Computed values

cobalt(IV) fluoride (I4₁/a)
functional: r2SCAN+U
computed band gap: 1.10 eV

CaBeIrO5 (C2/c)
functional: DFT (r2SCAN)
ρ: 6.06 g/cc
energy of cohesion: 5.33 eV atom⁻¹

CdTi(BO₃)₂ (P6₃/m)
functional: DFT (r2SCAN)
G-modulus: 50 GPa
elastic modulus: 134 GPa

Tl₃Fe₃As₂O₉ (P321)
functional: the learned potential PET-OMATPES, at its own relaxed structure and not DFT's
MLIP-relaxed volume: 16.28 Å³ per atom
formation energy from a machine learning potential at its own optimized geometries: -1.217 eV atom⁻¹
energy relative to competing phases from a machine-learning potential at its own optimized geometries: 80 meV atom⁻¹

FeRhAs (Pnma)
functional: DFT (r2SCAN)
formation energy from the elements: -0.20 eV atom⁻¹

Sr2CaUO6 (C2/m)
functional: DFT (r2SCAN)
ρ: 5.94 g/cc
formation energy ΔE_cp relative to the most competing phases: 18 meV atom⁻¹
energy of cohesion: 6.19 eV atom⁻¹

Fe3Co3Pd2 (R-3m)
functional: DFT (r2SCAN)
mean atomic volume: 12.6 Å³ per atom

cristobalite-type BPO4 (I-4)
functional: diffusion Monte Carlo on cohesion (with LDA's fixed nodes, against r2SCAN)
DMC correction to E_coh: 0.00 eV atom⁻¹

Ce₃U₂O₈N₂ (C2/m)
functional: r2SCAN+U
computed band gap: 0.00 eV

Sc₂Co₂Pb (P4/mbm)
functional: DFT (r2SCAN)
magnetization M: 0.38 μB per atom

MnBe₂B₂ (Immm)
functional: DFT (r2SCAN)
formation energy from the elements: 0.03 eV atom⁻¹

Na₅TlIn₂Ga₂ (I4̄)
functional: DFT (r2SCAN)
ρ: 4.80 g/cc
formation energy ΔE_cp relative to the most competing phases: 83 meV atom⁻¹
energy of cohesion: 1.92 eV atom⁻¹
D(E_F): 0.26 per eV per atom